Computed values

InSe2 (space group C2/m) was studied in GW (G0W0 from r2SCAN), where its calculated bandgap equals 1.02 eV.

intermetallic TaPdAl (space group I4mm, #107) was studied in DFT-r2SCAN, where its calculated bandgap equals 0.00 eV.